Simulation summary

Within optB88-vdW//rev-vdW-DF2, the reaction Mo((CH3)3CN)2(N(CH3)2)2* + O* → Mo((CH3)3CN)2(CH3NCH2)(N(CH3)2)* + OH* on Mo(110) (remark: this method puts whole depositions too far uphill) is found to have an energy change of the surface reaction, each species adsorbed on its own of 0.25 eV.
The reaction Ru(tmm)(CO)3 → Ru(tmm)(CO)2* + CO* (Ru(tmm)(CO)3 = tricarbonyl(trimethylenemethane)ruthenium) at a full inhibitor layer of thiophene (bound by thiophene → C4H4S*; 2.5 per nm²), less one molecule per cell, on bare Ru(0001) (1.57 nm² cell) was studied in r2SCAN+rVV10 (remark: not checked against measurements; the inhibitors move aside, over an unknown barrier), where its reaction energy to the adsorbed products, relative to the separated reactants equals -2.37 eV.